Simulation summary

[r2SCAN] Cs8Ta6O19 in I4/m: G-modulus = 9 GPa, modulus of elasticity = 23 GPa
[r2SCAN+U with independent particles and r2SCAN+U's gap, at long wavelengths] Sr3AgCu2O6 in Cmcm, gap: own, wavelength: 589, thickness: 50: zero-frequency IPA refractive index n(0) = 2.71, static birefringence Δn (IPA) = 1.637
[PBEsol] OsB in P-6m2: G-modulus = 227 GPa, modulus of elasticity = 568 GPa
[r2SCAN] Sr9W4O21 in R-3c: incompressibility = 84 GPa
[r2SCAN] La2Zn17 in R-3m: average interband ε2 from 800 to 2500 nm = 50.6, volume-normalized absorption cross-section of a small spherical particle in water, averaged over λ = 700–1350 nm = 3.5 μm² per μm³, volume-normalized absorption cross-section of a small spherical particle in water, averaged over λ = 400–700 nm = 9.9 μm² per μm³
[Boltzmann equation in PET-MAD, on a structure that the potential relaxed and DFT didn't] Mg4Sn3O10 in P-1, temperature: 300: MLIP-BTE fraction of phonon thermal conductivity arising from intermode tunneling at 300 K = 9.00 %, relative contribution of four-phonon processes to the scattering of heat-carrying modes at 300 K, from the Boltzmann transport equation with a machine-learned potential = 2.7 %, Λ50 at 300 K (phonon BTE, MLIP) = 40.8 nm, phonon thermal conductivity along a at 300 K from the BTE with MLIP force constants = 7.77 W/mK, b-axis lattice thermal conductivity at 300 K (machine-learned interatomic potential, phonon BTE) = 7.22 W/mK, lattice thermal conductivity along the c axis at 300 K (BTE, MLIP) = 6.69 W/mK
[r2SCAN] Cr2MoCN2 in P63/mmc: average volume per atom = 9.5 Å³/atom
[r2SCAN] Pd2AgZn in P4/mmm: E_form = -0.38 eV/atom
[PBEsol] Ru2Ir in Cmcm: net spin moment = 0.00 Bohr magnetons per atom
[r2SCAN+rVV10] Na4Ca2N in P-3m1: incompressibility = 16 GPa
[HSE06] Ca4Dy2NiAl2O11 in Immm (remark: 4f levels left out): calculated E_gap = 4.25 eV
[HSE06] Ba3MgTe2S3 in Imm2: calculated lowest direct bandgap = 1.87 eV
[PBEsol] CaC7 in Cmmm: G-modulus = 92 GPa, modulus of elasticity = 232 GPa
[r2SCAN] Y4ZnS3 in Pm-3m: net spin moment = 0.00 Bohr magnetons per atom
[r2SCAN] MoMn3B4 in Cmc21: E_form = -0.43 eV/atom
[r2SCAN] Pb4Sn2Ta2O13 in C2221: net spin moment = 0.00 Bohr magnetons per atom
[r2SCAN] Ru2HfGa in Fm-3m, (210) surface: E_surf = 2.34 J/m²
[r2SCAN+rVV10] PbInSeI in Pmn21: average volume per atom = 32.3 Å³/atom
[r2SCAN] CoAl(BO3)2 in R-3: optical dielectric constant calculated with r2SCAN = 4.40
[r2SCAN] HgV2O6 in C2/m: incompressibility = 24 GPa
[r2SCAN] PbDyBi3Si3O13 in P63, temperature: 300: lattice thermal conductivity along the c axis at 300 K (BTE, r2SCAN) = 0.95 W/mK
[r2SCAN] Al7Si2P7 in R3m: total (electronic + ionic) dielectric constant = 10.2
[r2SCAN+rVV10] Te3Se in P3121: incompressibility = 24 GPa
[r2SCAN] CuAlGeSiAs4 in I-4: E_form = -0.22 eV/atom